Computed values

| formula | space group | case | functional | remark | result |
|---|---|---|---|---|---|
| germanium disulfide (GeS₂) | I4̄2d, #122 | external pressure of 2 GPa | r²SCAN | - | lowest zone-center optical phonon frequency (negative if imaginary) 111.3 1/cm; average lattice thermal conductivity at room temperature 6.886 W/(m·K); in-plane (⊥ c) lattice thermal conductivity at room temperature 5.445 W/(m·K); c-axis κ_lat at room temperature 9.769 W/(m·K); direction-averaged lattice contribution to the thermal conductivity at room temperature with every element isotopically pure 7.108 W/(m·K) |
| ZrHf2B6 | P6/mmm | - | GGA-PBEsol | - | lowest zone-center optical phonon frequency (negative if imaginary) 180.7 1/cm; phonon-limited in-plane resistivity ρ_ab at room temperature 4.537 μΩ·cm; e-ph resistivity at room temperature (I ∥ c) 5.600 μΩ·cm; electron-phonon coupling strength λ 0.120; mean free path of electrons at room temperature 48.45 nm |
| TaTiGe | I4/mmm, #139 | - | HSE | - | lowest zone-center optical phonon frequency (negative if imaginary) 76.75 1/cm |
| antifluorite lithium telluride | - | - | PBEsol+D3(BJ) | - | lowest zone-center optical phonon frequency (negative if imaginary) 292.8 1/cm |
| HfRh₂Ni | P4/mmm, #123 | - | MACE-MPA-0 (machine-learned potential) | - | lowest zone-center optical phonon frequency (negative if imaginary) 109.3 1/cm |
| ScTe | P63/mmc | +1.6% biaxial strain in the (0001) plane | PET-OMat-S (machine-learned potential) | - | lowest zone-center optical phonon frequency (negative if imaginary) 71.66 1/cm |
| chalcopyrite silver gallium sulfide | - | (110) in-plane biaxial strain of -3% | GGA-PBEsol | - | lowest zone-center optical phonon frequency (negative if imaginary) 21.59 1/cm |
| Ba2AuAs | Fm-3m | - | r²SCAN | - | lowest zone-center optical phonon frequency (negative if imaginary) 56.88 1/cm |
| LaCu2B2C | I4/mmm | - | GGA-PBEsol | - | lowest zone-center optical phonon frequency (negative if imaginary) 136.6 1/cm |
| ZrNi₂Hg₃ | P6/mmm, #191 | - | PET-OMat-S (machine-learned potential) | - | lowest zone-center optical phonon frequency (negative if imaginary) -60.37 1/cm |
| GaAl5P6 | P-4m2 | at 3 GPa | r²SCAN | doubtful: the differences between the cells may be largely numerical noise or rounding | lowest zone-center optical phonon frequency (negative if imaginary) 81.23 1/cm |
| orthorhombic tridymite (silica) | C222₁, #20 | external pressure of 3 GPa | GGA-PBEsol | - | lowest zone-center optical phonon frequency (negative if imaginary) 56.09 1/cm |
| WNb₂Si₂ | P4/mbm, #127 | - | GGA-PBEsol | - | lowest zone-center optical phonon frequency (negative if imaginary) 112.7 1/cm; phonon-limited in-plane resistivity ρ_ab at room temperature 30.59 μΩ·cm; e-ph resistivity at room temperature (I ∥ c) 56.52 μΩ·cm; electron-phonon coupling strength λ 0.553; mean free path of electrons at room temperature 3.965 nm |
| Pb2SeTe | Pmm2 | - | GFN1-xTB (tight binding) | - | lowest zone-center optical phonon frequency (negative if imaginary) 15.78 1/cm |
| lime (calcium oxide) | - | (110) in-plane biaxial strain of -2% | rigid-ion Morse (force field) | - | lowest zone-center optical phonon frequency (negative if imaginary) 384.2 1/cm |
| TiNiCuAl | F-43m | -0.5% biaxial strain in the (001) plane | GGA-PBEsol | - | lowest zone-center optical phonon frequency (negative if imaginary) 132.7 1/cm |
| 1T-HfSe2 | P-3m1 | -1.5% uniaxial strain along [11-20] | rev-vdW-DF2 | - | lowest zone-center optical phonon frequency (negative if imaginary) 93.11 1/cm; average lattice thermal conductivity at room temperature 7.656 W/(m·K); in-plane (⊥ c) lattice thermal conductivity at room temperature 10.39 W/(m·K); c-axis κ_lat at room temperature 2.179 W/(m·K); direction-averaged lattice contribution to the thermal conductivity at room temperature with every element isotopically pure 7.737 W/(m·K) |
| SrLaAuSTe₂ | Cmcm, #63 | (001) in-plane biaxial strain of +1.6% | r²SCAN | - | lowest zone-center optical phonon frequency (negative if imaginary) -38.90 1/cm |
| InGa4As5 | I-4m2 | - | GFN1-xTB (tight binding) | - | lowest zone-center optical phonon frequency (negative if imaginary) 29.40 1/cm |
| GaSiO₃ | P3̄1m, #162 | applied [0001]–[112̄0] shear of +0.75% | r²SCAN+D4 | - | lowest zone-center optical phonon frequency (negative if imaginary) 190.5 1/cm; average high-frequency dielectric constant 3.293; orientationally averaged refractive index in the long-wavelength limit 1.815 |
| Al5PBi2Sb2 | R3m | -0.8% biaxial strain in the (0001) plane | GGA-PBEsol | - | lowest zone-center optical phonon frequency (negative if imaginary) 27.09 1/cm |
| ordered Ta₂.₅Nb₀.₅C₂ | P4/m, #83 | external pressure of 6 GPa | HSE | - | lowest zone-center optical phonon frequency (negative if imaginary) 85.91 1/cm |
| HfZrTa2Ge2 | I4mm | +1% uniaxial strain along [110], other dimensions held | GGA-PBEsol | - | lowest zone-center optical phonon frequency (negative if imaginary) 96.98 1/cm |
| barium thioaluminate (BaAl₂S₄) | Ama2, #40 | - | r²SCAN | - | lowest zone-center optical phonon frequency (negative if imaginary) -50.64 1/cm; average high-frequency dielectric constant 4.139; orientationally averaged refractive index in the long-wavelength limit 2.034 |